NdSe(100) contact to ScNiSb(100); r2SCAN+rVV10 with HSE06 band edges (remark: this method failed a lab check: a barrier's change between two metals on one substrate; 4f levels left out); ΦBn 0.11 eV; ΦBp 0.25 eV
TaB2(0001) contact to InSe(0001) [P-6m2]; r2SCAN+rVV10 with HSE06 band edges (remark: this method failed a lab check: a barrier's change between two metals on one substrate); ΦBn 0.50 eV; ΦBp 0.60 eV
monolayer MoSi2N4 on TiS2; r2SCAN+rVV10 with HSE06 band edges (remark: this method failed a lab check: a barrier's change between two contacts, against spectra); ΦBn 1.938 eV; ΦBp 0.439 eV
Zr5Al3C(10-10) contact to NiFe2O4(100) [spinel (110)]; r2SCAN+rVV10 with HSE06 band edges (remark: this method failed a lab check: a barrier's change between two metals on one substrate); ΦBn 0.81 eV; ΦBp 1.70 eV
LaCu2 on GaAs(001); r2SCAN with HSE06 band edges (remark: this method failed its lab check); ΦBn 0.27 eV; ΦBp 0.96 eV
monolayer ZrSe2 on RuAl(110); r2SCAN+rVV10 with HSE06 band edges (remark: this method failed a lab check: a barrier's change between two contacts, against spectra); ΦBn 0.355 eV; ΦBp 0.687 eV
a-Y2O3 in contact with SiGe; r2SCAN with hybrid band edges (remark: a learned potential made the glass; this method failed its lab check); conduction-edge offset (Y2O3 minus SiGe) 1.813 eV; valence-edge offset (barrier for holes from SiGe into Y2O3) 2.77 eV
substitutional B on the Si site at the type-A CoSi2/Si(111) interface, 1.95×10¹⁴ per cm²; r²SCAN (remark: another sort of site lies lower; a nearly equal site gives another shift; the Fermi level reaches a band edge; a lone dopant may differ; an idealized interface; this method failed its lab check); ΦBn 0.76 eV; hole Schottky barrier height 0.01 eV
C_P at the Au(001)/InP(001) interface, 1.43×10¹⁴ per cm²; r²SCAN (remark: a lone dopant may differ; an idealized interface; this method failed its lab check on Si and Ge); ΦBn 0.58 eV; hole Schottky barrier height 0.45 eV
Cr(110)/TiO2(101) (rutile type) stack; r2SCAN+rVV10 with HSE06 band edges; ΦBn 0.36 eV
AuIn2/AlN(10-10); r2SCAN with HSE06 band edges (remark: this method failed its lab check); ΦBn 2.72 eV; ΦBp 2.88 eV
Yb3Ge5/6H-SiC(0001); r2SCAN with HSE06 band edges (remark: this method failed its lab check); ΦBn 1.02 eV; ΦBp 1.89 eV
Ni2Si(101) contact to SrCuAs(11-20); r2SCAN+rVV10 with HSE06 band edges (remark: this method failed a lab check: a barrier's change between two metals on one substrate); ΦBn 0.51 eV; ΦBp 0.01 eV
monolayer HfS2 on Pt(111); r2SCAN+rVV10 with HSE06 band edges (remark: the sheet didn't stay whole; this method failed a lab check: a barrier's change between two contacts, against spectra); ΦBn 0.911 eV; ΦBp 1.142 eV
Au3Zn/c-BN(001); r2SCAN with HSE06 band edges (remark: this method failed its lab check); ΦBn 3.14 eV; ΦBp 2.64 eV
NbPd3/InP(001); r2SCAN with HSE06 band edges (remark: this method failed its lab check); ΦBn 0.37 eV; ΦBp 0.97 eV
a-BeHfO3 in contact with 4H-SiC; r2SCAN with hybrid band edges (remark: a learned potential made the glass; this method failed a lab check: barrier for electrons); conduction-edge offset (BeHfO3 minus 4H-SiC) 1.177 eV
NbC(100) contact to Rb2S3(110); r2SCAN+rVV10 with HSE06 band edges (remark: this method failed a lab check: a barrier's change between two metals on one substrate); ΦBn 0.83 eV; ΦBp 1.56 eV
Cu3Au(111)/rhombohedral oxyfluoride-structured YOF(0001) stack; r2SCAN+rVV10 with HSE06 band edges; ΦBn 3.75 eV
Mo2N(100) contact to Au2O3(110); r2SCAN+rVV10 with HSE06 band edges (remark: this method failed a lab check: a barrier's change between two metals on one substrate); ΦBn 1.32 eV; ΦBp 1.18 eV
LaGa2(10-12) contact to SrHBr(001); r2SCAN+rVV10 with HSE06 band edges (remark: this method failed a lab check: a barrier's change between two metals on one substrate); ΦBn 0.67 eV; ΦBp 4.10 eV
MoPt2Si3/GaAs(110); r2SCAN with HSE06 band edges (remark: this method failed its lab check); ΦBn 0.83 eV; ΦBp 0.40 eV
CrPt3/β-Ga2O3(100); r2SCAN with HSE06 band edges (remark: this method failed its lab check); ΦBn 1.15 eV; ΦBp 3.04 eV
PrMg(100) contact to TiNiSn(100); r2SCAN+rVV10 with HSE06 band edges (remark: this method failed a lab check: a barrier's change between two metals on one substrate; 4f levels left out); ΦBn -0.01 eV; ΦBp 0.61 eV